{"formula": "tetragonal BaMgPt2In", "sg": "I-4m2", "case": "cell parameters taken from BaMgPt2Al", "xc": "PBEsol", "density of states N(E) averaged over approximately E_F ± 0.2 eV [states/eV per atom]": 0.458, "free-carrier plasma energy averaged over all directions [eV]": 4.798, "basal-plane Drude plasma energy ħω_p [eV]": 4.889, "c-axis unscreened plasma energy [eV]": 4.613, "orientationally averaged ρλ figure of merit [10⁻¹⁶ Ω m²]": 14.21, "in-plane ρ_0 × λ (⊥ c) [10⁻¹⁶ Ω m²]": 13.26}
{"formula": "hexagonal NbNiGe", "sg": "P63mc", "xc": "PBEsol", "density of states N(E) averaged over approximately E_F ± 0.2 eV [states/eV per atom]": 0.623, "Hill-averaged shear modulus G_H [GPa]": 90.08, "isotropic Young's modulus in the Voigt–Reuss–Hill (VRH) scheme [GPa]": 232.3, "single-crystal elastic constant C11 [GPa]": 324.1, "single-crystal elastic constant C12 [GPa]": 137.2, "single-crystal elastic constant C13 [GPa]": 122.2}
{"formula": "orthorhombic PtGe2", "sg": "Pnnm", "case": "+2.4% [001] uniaxial strain", "xc": "HSE12", "density of states N(E) averaged over approximately E_F ± 0.2 eV [states/eV per atom]": 0.259, "strain energy [meV per atom]": 4.083, "σ_uniaxial (tensile > 0) [GPa]": 2.624}
{"formula": "trigonal CoNiCuAl3", "sg": "P3m1", "xc": "LDA", "density of states N(E) averaged over approximately E_F ± 0.2 eV [states/eV per atom]": 0.411}
{"formula": "CsZn4BiAs2", "sg": "P4/mmm", "case": "+1% uniaxial strain along [001]", "xc": "r2SCAN", "density of states N(E) averaged over approximately E_F ± 0.2 eV [states/eV per atom]": 0.074, "strain energy [meV per atom]": 0.358, "σ_uniaxial (tensile > 0) [GPa]": 0.419}
{"formula": "rhombohedral Hf2TiN2", "sg": "R-3m", "xc": "PBEsol", "remark": "doubtful: the average over energy may be far from the value at the Fermi level itself, and can even change the other way", "density of states N(E) averaged over approximately E_F ± 0.2 eV [states/eV per atom]": 0.530}
{"formula": "rhombohedral SrAg4Sb2", "sg": "R-3m", "case": "+3% [11-20] uniaxial strain", "xc": "HSE06", "density of states N(E) averaged over approximately E_F ± 0.2 eV [states/eV per atom]": 0.082, "strain energy [meV per atom]": 4.432, "σ_uniaxial (tensile > 0) [GPa]": 2.025}
{"formula": "SrPtSn2Si", "sg": "I4mm", "case": "on the lattice of BaPtSn2Si", "xc": "LDA+U", "density of states N(E) averaged over approximately E_F ± 0.2 eV [states/eV per atom]": 0.298}